hexagonal tantalum disilicide (TaSi2) [P6222], P_i, lowest-energy site, P coordinated by 4 Si and 4 Ta, relative to gas-phase P2; RPBE on rescaled r2SCAN geometries (remark: not checked against measurements); solution energy without ZPE correction 3.36 eV; ZPE-corrected solution energy (ZPE from r2SCAN) 3.41 eV
amorphous mixed oxide of indium, gallium and zinc in the atomic proportions 1:3:6, Zn atom (bonded to 4 O; 3.82 Å from the defect) at interstitial H (charge -1; as a hydroxyl; nearest metals Ga at 2.3 Å, Zn at 2.3 Å, Zn at 2.6 Å, Zn at 2.7 Å and Zn at 2.8 Å); r²SCAN (remark: such values missed their lab check; a learned potential made the glass; metals trap two of the electrons, and in HSE06 such forms are almost never as stable as charge +1); ⁶⁷Zn quadrupole coupling constant (C_Q) -18.9 MHz; asymmetry parameter of the nuclear quadrupole interaction 0.68
rutile stannic oxide, (In_Sn–In_Sn) defect complex, charge -1, spin 1/2, about Cs symmetry, nucleus: In with 6 O at 2.09 to 2.25 Å, part of the defect, 2.25 Å from the atom with the most spin; HSE06 (remark: the isotropic part lacks core polarization); Fermi contact hyperfine parameter a of ¹¹⁵In -55.3 MHz; ¹¹⁵In anisotropic HF coupling A_aniso (A∥ = A_iso + 2A_aniso) -1.87 MHz
interstitial H near the interface of amorphous Al2O3 on SnO(001), 4.9 Å into the amorphous Al2O3 from interface 2, bonded to 1 O at charge +1, bonded to 2 Al at charge -1; r2SCAN+rVV10 (remark: one site in one model; its depth differs with its charge; the same calculation in HSE06 missed its lab check); effective U for charge state 0 -2.41 eV
(001)-oriented polar orthorhombic Hf0.5Zr0.5O2 (space group Pca2_1) between short-circuited tantalum-terminated TaN(111) electrodes, 8 cation planes thick, ordered alloy, rock-salt TaN strained to fit the film, abrupt single-domain model, polarization counted from cubic fluorite, with 1 O removed for each outermost cation at its top interface, polarized toward the top interface; r2SCAN+rVV10 (remark: not checked against measurements; an electrode reconstructed); out-of-plane polarization ratio P_mid-film/P_bulk 89 %
3C-gallium(III) phosphide, Cu_Ga, total spin moment of 2 μB in the 0 charge state and 1 μB in the -1 charge state; DD-r2SCAN (remark: such values missed their lab check); Franck–Condon shift d_FC in charge state 0, from the geometry of charge state -1 0.10 eV; Huang–Rhys factor in charge state 0, starting from the geometry of charge state -1 4.8; ħω_eff, charge state q = 0, along the 0/-1 configuration coordinate 17 meV; Franck–Condon shift d_FC in charge state -1, from the geometry of charge state 0 0.11 eV; Huang–Rhys factor in charge state -1, starting from the geometry of charge state 0 5.2; ħω_eff, charge state q = -1, along the 0/-1 configuration coordinate 18 meV
amorphous InZnO_x (In/Zn = 1/5), O atom (neighbours Zn at 1.91 Å (which has 2 O), Zn at 2.00 Å (4 O), Zn at 2.09 Å (4 O), In at 2.24 Å (6 O); 2.84 Å from the defect) at an O vacancy (charge 0; the missing O was bonded to 1 In and 3 Zn; nearest metals Zn at 1.3 Å, Zn at 1.5 Å, Zn at 2.1 Å, In at 2.6 Å and In at 3.4 Å), 1 eV broadening, energies calibrated against the measured ZnO peak; LAK with a full core hole on r2SCAN geometries (remark: such values missed their lab check; a learned potential made the glass; includes a lasting rearrangement of the glass); O K-edge absorption onset at a cross section of 0.25 Mb 531.67 eV; O K-edge XAS centroid (528–548 eV) 538.49 eV; location of the 1st of 4 maxima in the O K-edge absorption cross-section 533.8 eV; O K-edge absorption peak energy (2nd of 4 peaks) 536.1 eV; O K-edge absorption peak energy (3rd of 4 peaks) 540.8 eV; oxygen K-edge absorption peak energy (4th of 4 peaks) 547.0 eV
amorphous In-Zn oxide (In:Zn = 1:2), O atom (bonded to 3 Zn; 3.24 Å from the defect) at interstitial H (charge -1; as H on metal; nearest metals Zn at 1.6 Å, Zn at 1.7 Å, Zn at 3.2 Å, Zn at 3.2 Å and Zn at 3.2 Å); LAK on r2SCAN geometries (remark: such values missed their lab check; a learned potential made the glass; usually not the lowest form at this charge); oxygen-17 quadrupolar coupling C_Q 4.27 MHz